Task: estimate the DFT-r2SCAN result for the monoclinic CsVCl₆(010) surface in C2/m, #12 (film thickness 10.3 Å).
Answer: surface energy σ 0.1 J m⁻²

Q: What does HISS give for the (100) surface of MoCoP in Pnma (5.7 Å film) (remark: doubtful: it includes the strain energy of another functional's geometry)?
A: The surface energy σ is 3.4 J m⁻².

Task: estimate the PET-MAD-S 1.6 (machine-learned potential) result for the rhombohedral CdGaAsS(112̄0) surface in R3m, #160 (film thickness 8.1 Å).
Answer: surface energy σ 0.5 J m⁻²

Task: estimate the HISS result for the monoclinic BiSb₃Te₆(010) surface in P2₁/m, #11 (film thickness 4.3 Å) (remark: doubtful: it includes the strain energy of another functional's geometry).
Answer: surface energy σ 0.1 J m⁻²

Q: What does DFT-PBEsol give for the cubic NbFeIrAl(110) surface in F4̄3m, #216 (film thickness 8.6 Å) (remark: doubtful)?
A: The surface energy σ is 2.3 J m⁻².

Task: estimate the DFT-r2SCAN result for the orthorhombic BaZrF₆(110) surface in Cmme, #67 (film thickness 6.3 Å).
Answer: surface energy σ 0.4 J m⁻²

Q: What does PET-MAD-S 1.6 (machine-learned potential) give for the orthorhombic Si₄C₃Ge(110) surface in Pmc2₁, #26 (film thickness 8.6 Å)?
A: The surface energy σ is 1.5 J m⁻².

Q: What does DFT-PBEsol give for the CsCl-type CaHg(110) surface (film thickness 10.5 Å)?
A: The surface energy σ is 0.7 J m⁻².